compound & case & theory & remark & result \\
\hline
a-HfO$_{2}$ (6.7 OH/nm²) & reaction Hf(NMe2)4 → HfC8H24N4(H)* (in which the surface's O-H bond parts, with what it took from the surface in brackets; Hf(NMe2)4 = tetrakis(dimethylamido)hafnium) at a full inhibitor layer of phenylphosphonic acid (bound by PhPO3H2 + OH* → PC6H5O3* + H* + H2O; 3.3 per nm²), 1.19 nm² supercell, gas pressure 10 Pa & transition-state theory on rev-vdW-DF2//r2SCAN+rVV10 & not checked against measurements; one patch of a glass that a learned potential made; the product can fall back, so it assumes a further step that takes 1 s; with estimated vibrations & base-10 logarithm of the per-site net rate in s⁻¹ at 150 °C, assuming no competing reactions -19.2; base-10 logarithm of the per-site net rate in s⁻¹ at 250 °C, assuming no competing reactions -19.5; base-10 logarithm of the per-site net rate in s⁻¹ at 350 °C, assuming no competing reactions -19.7 \\
clean ruthenium (0001) surface & bis(cyclopentadienyl)ruthenium adsorbed on a full inhibitor layer of ethanol (bound by EtOH → C2H5O* + ½ H2; 5.7 per nm²), surface cell area 1.57 nm² & r2SCAN+rVV10 & - & closest H···H contact between the adsorbed molecule and the inhibitor layer 2.16 Å; precursor Ru height above the top non-hydrogen atom of the undisturbed layer 2.8 Å; net Bader charge of the adsorbed molecule 0.00 e \\
clean TiN(100) surface & tricarbonyl(trimethylenemethane)ruthenium adsorbed on a full inhibitor layer of octylphosphonic acid (bound by OctPO3H2 → PC8H18O3* + ½ H2; 5.0 per nm²), less one molecule per cell,, surface cell area 1.78 nm² & r2SCAN+rVV10 & not checked against measurements; its electronic state is in doubt & adsorption energy for molecular (undissociated) adsorption, negative if favourable -0.55 eV \\
a-SiO$_{2}$ (4.1 OH/nm²) & H2 adsorbed on a full inhibitor layer of butyl(dimethylamino)dimethylsilane (bound by SiMe2(nBu)(NMe2) + H* → SiC6H15* + C2H7N; 2.1 per nm²), surface cell area 1.45 nm² & r2SCAN+rVV10 & this method missed its lab check on layers' densities and losses; one patch of a glass that a learned potential made; the slab has a lower form & adsorption energy for molecular (undissociated) adsorption, negative if favourable -0.03 eV \\
clean tungsten (110) surface & reaction Mo(C6H6)2 → C12H11Mo* + H* (by C-H scission) at a full inhibitor layer of aniline (bound by aniline → C6H6N* + ½ H2; 2.7 per nm²), 1.48 nm² supercell, gas pressure 10 Pa & transition-state theory on r2SCAN+rVV10 & not checked against measurements; a structure isn't fully relaxed; the inhibitors move aside, over an unknown barrier; with estimated vibrations & log10 of the fraction of impinging molecules that react at 250 °C -6.3 \\